At the r2SCAN with half a core hole level, an O atom (neighbours Ga at 1.93 Å (which has 4 O), In at 2.22 Å (6 O), Zn at 2.22 Å (4 O), In at 2.34 Å (6 O); 3.91 Å from the defect) at an O vacancy (charge +2; the missing O was bonded to 1 In and 2 Ga; nearest metals In at 1.9 Å, Ga at 2.5 Å, Ga at 2.6 Å, Ga at 3.0 Å and Ga at 3.3 Å) in amorphous multicomponent oxide with In, Ga and Zn cations in a mole ratio of 2:3:1 (broadening of 1 eV, energy axis shifted so the ZnO peak matches experiment) (remark: not checked against measurements; a learned potential made the glass) shows an O K-edge XANES peak height (absolute cross section, peak 1 of 2) of 1.10 Mb and an absolute height of the 2nd of 2 peaks in the oxygen K-edge absorption spectrum of 1.17 Mb.
At the B2GP-PLYP-D3(BJ)//ωB97X-D3(BJ) level, the gas-phase dissociative ionization e⁻ + Cu(acac)(C2Me2) → Cu(C2Me2) + acac⁺ (rearranged) + 2 e⁻ (C2Me2: 2-butyne, acac: acetylacetonato) (remark: not checked against measurements) shows a thermochemical reaction threshold ΔE(0 K) of 13.15 eV.
At the HSE06-D3(BJ)//r2SCAN+rVV10 with a ωB97M-V cluster correction level, the reaction O-H* + O-Al(OMe)2* → (O)2Al(OMe)* + MeOH (later ligand exchange; following O-H* + Al(OMe)3 → O-Al(OMe)2* + MeOH; the grafted Al is bonded to one O and one OH of the surface) on OH-terminated amorphous SiO₂ (4.1 OH nm⁻²) (1.45 nm² supercell) (remark: r2SCAN+rVV10 missed its lab check on barriers; one patch of a glass that a learned potential made) shows an activation energy of 0.23 eV, a transition-state energy relative to the adsorbed products of 0.36 eV and an effective barrier with desorption included (largest climb from any state to a later one along the reaction path) of 1.67 eV.
At the B3LYP-D4/C-PCM level, the first transition state in the aqueous cleavage of the Si-O bond of Si(NH2)(OH)2-OSiH3 (a cluster model of silicon oxynitride) by HO2⁻ (keeping its O-O bond) (3 further explicit waters, etchant at 1 mol/L, associative path; at this point: Si-O forms and H transfer) shows a silicon–oxygen separation along the bond to the leaving group of 1.702 Å, an unsigned wavenumber of the imaginary mode of 222 cm-1, a forming Si–O bond distance of 2.140 Å and an attack angle relative to the bond to the leaving group of 178 °.
At the r2SCAN ΔSCF on r2SCAN+rVV10 geometries level, an N atom (in NH2; bonded to 2 H, and to Ti of the surface; accepting an H bond from O) of the adsorbed product of the step NH3 → NH2* + H* (NH3 dissociates at a bond to H) on clean rutile-TiO₂(110) slab (adsorption density 0.87 nm⁻²) (remark: the product may have lower forms) shows a N 1s binding energy (referenced to the vacuum level of the adsorbate-free surface, calibrated to one measured line) of 403.52 eV.
According to r2SCAN+rVV10 with PBEsol's Born charges and ε∞, (K,Nb)-substituted perovskite BaTiO₃ with 1 K_Ba and 1 Nb_Ti in a 8-f.u. cell (one quasi-random cell, stress-free, space group Cm, pseudocubic axes a ≤ b ≤ c, single domain at 0 K and fixed strain) (remark: this method missed its lab check; the cell is polar, so this may be a frozen ferroelectric's response) has a b-axis large-signal dielectric constant κ for a ±1 MV/cm field swing of 71.1, a change in b-axis polarization from 0 to 1 MV/cm, for the stiffer sign of the field of 4.56 μC cm⁻², an energy storage density at 1 MV/cm along b, in the stiffer direction of 2.13 J/cm³, a b-axis polarisation at 1 MV/cm relative to zero field (softer sense) of 7.86 μC cm⁻² and a dielectric energy density at 1 MV/cm applied in the more easily polarised sense of the b axis of 4.15 J/cm³.
At the r2SCAN meta-GGA level, the W_{Os} defect in cubic AlOs (Pm3̄m) shows a partial charge on tungsten from Bader analysis of -0.22 e, a magnetic moment on the W atom of 0 Bohr magnetons, an Ω_rel of 4.4 Å^3, a d_min(W-Os) of 2.58 Å and a d_min(W-Al) of 2.67 Å.
At the vdW-DF2 level, CH4 adsorbed on bare TaC(100) (coverage 0.78 per nm², intact) (remark: the same calculation in r2SCAN+rVV10 missed its lab check) shows an adsorbate binding energy E_b (more negative = stronger binding) of -0.14 eV.
At the r2SCAN+rVV10 with HSE06 band edges level, the Re_{As} defect in monoclinic As₂Se₃ (C2/m) (4i Wyckoff site, 6 Se neighbours, mean distance 2.68 Å, chemical potentials set to the elemental phases) (remark: not checked against measurements) shows a midgap formation energy of 0.30 eV and an energetically most favorable charge state, Fermi level halfway between VBM and CBM of 1 e.
According to r2SCAN meta-GGA, the Cᵢ defect in cubic W (Im3̄m) (supercell, N_sites = 108) has a maximum principal value of the elastic dipole P_ij of 28.6 eV.
At the r2SCAN ΔSCF on r2SCAN+rVV10 geometries level, a Ti atom (in C9H21O3Ti; bonded to 3 O, and to 3 O of the surface) of the adsorbed product of the step O-H* + Ti(OiPr)4 → O-Ti(OiPr)3* + iPrOH on hydroxylated β-Ga2O3(010), with 5.8 terminal OH and 5.8 bridging OH per nm² (coverage 0.73 per nm²) (remark: not checked against measurements; the product may have lower forms; less sure for a transition metal in a compound) shows a core-level Ti 2p3/2 binding-energy shift (relative to Ti bonded to 4 O in gaseous Ti(OiPr)4) of 0.65 eV, an initial-state part of the Ti 2p3/2 shift (relative to Ti bonded to 4 O in gaseous Ti(OiPr)4) of 1.89 eV and a final-state (screening) part of the Ti 2p3/2 shift (relative to Ti bonded to 4 O in gaseous Ti(OiPr)4) of -1.24 eV.
According to r2SCAN meta-GGA, C diffusion along the Σ13 (31-40)[0001] symmetric tilt grain boundary in hcp Ru (remark: this method missed its lab check) has an activation energy for diffusion along [0001] (including any defect formation energy) of 0.74 eV, an activation energy for diffusion along [57̄20] (including any defect formation energy) of 1.79 eV, an activation energy difference relative to bulk diffusion, along the easiest direction of -0.72 eV and a lowest grain-boundary diffusion activation energy relative to bulk, including the segregation energy of -1.94 eV.